Computed values

HSE06@PBE gives alpha-MgH2 (P42/mnm) a calculated band gap of 4.8 eV.
GGA-PBEsol gives GaB5Sb5As (Cm) a calculated band gap of 0.0 eV.
HSE predicts that ZrSiSe (P4/nmm) has a calculated band gap of 0.0 eV.
HSE03 predicts that Al2SeS (R3m) has a calculated band gap of 1.8 eV.
DFT-LDA predicts that a (0001) slab of Mg3Au intermetallic (P63/mmc) (film thickness 4.3 Å) has a calculated band gap of 0.0 eV.
GGA-PBEsol predicts that a (10-10) slab of indium aluminum nitride In5AlN6 (P31m) (film thickness 10.4 Å) has a calculated band gap of 0.6 eV.
DFT-LDA gives the PbGeCSi (11-20) surface (R3m) (film thickness 7.6 Å) a calculated band gap of 0.0 eV.
GGA-PBE gives the (11-20) surface of Nb2CN (P3m1) (6.6 Å film) a calculated band gap of 0.0 eV.